Crystal & Symmetry & Case & Functional & Result \\
\hline
Ba2CaPd3O6 & Fmmm & Sr substituting for Ba (8-fold site), 12.5% Sr & HSE06 hybrid DFT & lattice constant a 8.745 Å; unit-cell edge length b 11.43 Å; unit cell dimension c 14.97 Å; average distance from the dopant site to its 8 nearest neighbors 2.735 Å; volume change per atom -1.073 % \\
Al5 W1 & No. 182 & rhodium-on-tungsten substitution, site fraction 1/8 & r2SCAN meta-GGA & lattice constant a 4.862 Å; unit cell dimension c 8.831 Å; average distance from the dopant site to its 12 nearest neighbors 2.775 Å; volume change per atom -0.273 % \\